crystal & symmetry & experiment & theory & result \\
\hline
BiNb2O6 & C2/c & - & r2SCAN & density 6.99 g/cm³; energy above competing phases 76 meV/atom; states at Fermi level 0.12 per eV per atom \\
Hf2Bi & P4/nmm & - & r2SCAN & density 12.60 g/cm³; energy above competing phases 97 meV/atom; cohesive energy 5.12 eV/atom; states at Fermi level 0.79 per eV per atom \\
KF (potassium fluoride) & Fm$\bar{3}$m & density 2.48 g/cm³ (NaCl type, 293 K), cohesive energy 3.812 eV per atom & r2SCAN & density 2.57 g/cm³; energy above competing phases -549 meV/atom; cohesive energy 3.79 eV/atom \\
K$_2$Ir$_2$Pt$_2$GaAs$_3$ & C2 & - & r2SCAN & density 8.69 g/cm³; energy above competing phases 113 meV/atom; cohesive energy 4.36 eV/atom; states at Fermi level 0.28 per eV per atom \\
Ba4AgMo5O20 & P-1 & - & r2SCANh & density 4.99 g/cm³; energy above competing phases 39 meV/atom \\
NdB3C3 & Pm-3n & - & r2SCAN & density 6.08 g/cm³; energy above competing phases 328 meV/atom \\
TaSe2 & C2/m & TaSe2 (α): density 8.6 g/cm³ & r2SCAN+D4 & density 8.36 g/cm³; energy above competing phases 25 meV/atom; states at Fermi level 0.41 per eV per atom \\
Ti$_9$Ni$_2$Ru$_{18}$B$_8$ (titanium nickel ruthenium boride) & P4/mbm & - & r2SCAN & density 8.96 g/cm³; energy above competing phases 37 meV/atom; cohesive energy 6.37 eV/atom; states at Fermi level 0.43 per eV per atom \\